Mg₂Zn₂CdO₅ in Imm2
functional: r2SCAN
density: 4.896 g/cm³
mean distance to the nearest neighbour: 1.989 Å
lattice constant a: 3.286 Å
lattice constant b: 16.58 Å
lattice constant c: 4.629 Å
mean distance from Zn to its 4 nearest neighbours: 1.989 Å

CrIr₂Rh in I4̄m2
functional: PBEsol
lowest optical phonon at the zone centre (negative if imaginary): 129.5 cm⁻¹

YFe₄Si₂ in P4₂/mnm
functional: PET-OMat-S (machine-learned potential)
volume: 13 Å³ per atom

PtNi₆Sn in P6̄m2
functional: r²SCAN+rVV10
density of states within about 0.4 eV of the Fermi level: 1.094 states/eV per atom
spin polarisation near the Fermi level: -56.67 %
largest spin moment on one atom: 0.574 μB

TaNb₂Al in P4/mmm, (1 1 0) slab, 9.5 Å film
functional: HSE06
remark: doubtful: it includes the strain energy of another functional's geometry
surface energy: 2.4 J/m²

PbCd₂Se₃ in C2/c, (0 1 0) slab, 6.2 Å film
functional: r2SCAN
calculated smallest direct gap: 0.696 eV

ordered PdIn₀.₅Ga₀.₅ in P6₃/mmc, (112̄0) slab, 8.3 Å film
functional: PET-OMAD-S (machine-learned potential)
surface energy: 1.2 J/m²

ordered In₀.₆Ga₀.₄P in Imm2, neutral interstitial Cu, 30-atom cell
functional: r2SCAN
largest shift of a host atom: 0.081 Å